Q: What does r2SCAN give for KBa2Ta3O10 (P4/mmm)?
A: The average Bader volume per K atom is 23.8 Å^3, the average Bader volume per Ba atom is 20.8 Å^3, the average Bader volume per Ta atom is 9.6 Å^3 and the average Bader volume per O atom is 15.0 Å^3.

Task: estimate the r2SCAN+rVV10 result for Li2TeO3 (C2/c).
Answer: hole density-of-states effective mass 5.8 m0, effective valence band density of states (300 K) 3.5e+20 per cm³ and energy separation between the two highest valence bands 0.00 eV

Q: What does r2SCAN+U give for Cs2PdPu3O12 (R-3)?
A: The magnetic moment per atom is 0.33 μB per atom.

Q: What does r2SCAN+U give for Ce5V2O12 (P1)?
A: The average Bader volume per Ce atom is 16.9 Å^3, the average Bader volume per V atom is 7.4 Å^3 and the average Bader volume per O atom is 13.9 Å^3.

Task: estimate the r2SCAN result for Ba2Pd4Sn3Ge (P-4m2).
Answer: ρλ product along the least favorable axis 42.2 ×10⁻¹⁶ Ω m²

Q: What does r2SCAN+rVV10 shifted to the HSE06 gap give for IrO(Se2O5)(SeO3) (Cc)?
A: The n (λ = 589 nm, E at 12° to c) is 1.91, the real part of the refractive index for E ∥ b at 589 nm is 2.16 and the RI at 589 nm (vibration direction 38° from a) is 2.92.

Q: What does r2SCAN give for Zr3Co3Zn (Cmcm)?
A: The Zr-4d N(EF) per eV per Zr atom is 0.66, the Co-3d N(EF) per eV per Co atom is 0.52 and the Zn-3d N(EF) per eV per Zn atom is 0.015.

Task: estimate the r2SCAN result for Tl6MoO12 (R-3).
Answer: n(Tl 6s) per atom summed over filled states 0.8, occupied Tl 6s band center relative to the valence band maximum -5.12 eV, n(Tl 6p) per atom summed over filled states 0.7, occupied Tl 6p band center relative to the valence band maximum -2.85 eV, n(Mo 4d) per atom summed over filled states 3.3 and occupied Mo 4d band center relative to the valence band maximum -3.81 eV

Q: What does r2SCAN+U give for CeMo2SbO9 (C2/c)?
A: The EFG Vzz (Sb) is -40.1 ×10²¹ V/m², the electric field gradient asymmetry η at the antimony nucleus is 0.06, the magnitude of CQ(Sb) is 526 MHz and the highest-frequency Sb NQR line is 158 MHz.

Task: estimate the r2SCAN result for Cr2Rh2N (R-3m).
Answer: EFG Vzz (N) -0.26 ×10²¹ V/m², electric field gradient asymmetry η at the nitrogen nucleus 0.74, magnitude of CQ(N) 0.130 MHz and highest-frequency N NQR line 0.122 MHz

Task: estimate the r2SCAN+rVV10 result for TaSe2S (Cmcm).
Answer: Ta-5d N(EF) per eV per Ta atom 0.30, Se-4p N(EF) per eV per Se atom 0.36 and S-3p N(EF) per eV per S atom 0.41

Q: What does r2SCAN+rVV10 give for RbIBr3 (Pmmn)?
A: The I-5p N(EF) per eV per I atom is 0.22 and the Br-4p N(EF) per eV per Br atom is 0.082.

Q: What does r2SCAN give for Zn3Al9S16 (R3m)?
A: The elastic shear modulus is 38.7 GPa, the E is 102 GPa, the Poisson ratio (ν) is 0.32, the mass density is 3.14 g/cm3, the bulk modulus −V(∂P/∂V) is 94.7 GPa and the A^U is 0.93.

Q: What does r2SCAN give for LiZr3In4 (P4/mmm)?
A: The interband imaginary permittivity ε″ at 0.5 eV is 20, the interband imaginary permittivity ε″ at 0.75 eV is 26, the interband imaginary permittivity ε″ at 1 eV is 23, the interband imaginary permittivity ε″ at 1.25 eV is 22, the interband imaginary permittivity ε″ at 1.5 eV is 22 and the interband imaginary permittivity ε″ at 2 eV is 19.

Q: What does r2SCAN give for Ti5TaSb2 (P-4m2)?
A: The closest Ti–Ti contact distance is 2.58 Å, the shortest Ti–Ta bond length is 2.62 Å and the shortest Ti–Sb bond length is 2.90 Å.

Q: What does r2SCAN give for Rb3ReBr2F6 (C2/m)?
A: The shortest Re–F bond length is 1.87 Å, the shortest Rb–F bond length is 2.95 Å and the shortest Rb–Br bond length is 3.25 Å.